## clean TiN (100) facet, reaction RuO4 → RuO3* + O* at a full inhibitor layer of benzaldehyde (bound by benzaldehyde → benzaldehyde*; 2.2 per nm²), less one molecule per cell,, cell footprint 1.78 nm², gas pressure set to 10 Pa
transition-state theory on r²SCAN+rVV10 results
remark: not checked against measurements; from a constrained structure, not a true saddle; its electronic state is in doubt; other bonds change too; with estimated vibrations
log10 of the net turnover frequency in s⁻¹ at 150 °C, neglecting competing reactions: 4.3
log10 of the net turnover frequency in s⁻¹ at 250 °C, neglecting competing reactions: 4.3
log10 of the net turnover frequency in s⁻¹ at 350 °C, neglecting competing reactions: 4.2

## amorphous HfO2 with 6.7 × 10¹⁴ F atoms/cm², reaction Ru(tmm)(CO)3 → Ru(tmm)(CO)2* + CO (Ru(tmm)(CO)3 = tricarbonyl(trimethylenemethane)ruthenium) at a full inhibitor layer of butanethiol (bound by BuSH + F* → C4H9S* + HF; 4.2 per nm²), less one molecule per cell,, slab cell with a surface area of 1.19 nm²
r²SCAN+rVV10 results
remark: not checked against measurements; one patch of a glass that a learned potential made; the slab has a lower form
apparent activation energy relative to the separated reactants: 1.14 eV
activation barrier relative to the adsorbed state: 1.92 eV
change in transition-state energy on inhibition, inhibited minus uninhibited, most favourable site on each surface: 0.51 eV
E(adsorbed products) − E(separated reactants): 0.96 eV
reaction energy from the separated reactants to the separated products: 0.97 eV